| Formula | System | Functional | Remark | Result |
|---|---|---|---|---|
| Ru(0001)-p(2×2)-O (θ = 1/4, hcp sites) | surface Ru atom (bonded to 9 Ru, and to O and C of the adsorbate; 1.2 Å below the adsorbate-free surface's top heavy atom; one of 2 alike) beside intact adsorbed CoCp(CO)2, coverage 0.99 per nm² | PBEsol ΔSCF on r²SCAN+rVV10 geometries | its lab check passed, but had no case like this | binding energy of the Ru 3d5/2 photoemission line (zero at the Fermi level, calibrated using one measured line) 279.82 eV; Ru 3d5/2 CLS relative to the substrate component -0.18 eV |
| bare RuAl(110) | surface Ru atom (bonded to H, 6 Al and 4 Ru, and to C of the adsorbate; 0.1 Å above the adsorbate-free surface's top heavy atom; one of 2 alike) beside reacted Ru(EtCp)2 (split into C14H17Ru (on Al and Ru) and H (on Ru)), coverage 1.00 per nm² | RPBE ΔSCF on r²SCAN+rVV10 geometries | its lab check passed, but had no case like this; its calibration, in a metal, may not carry over; other products may be lower | binding energy of the Ru 3d5/2 photoemission line (zero at the Fermi level, calibrated using one measured line) 278.88 eV |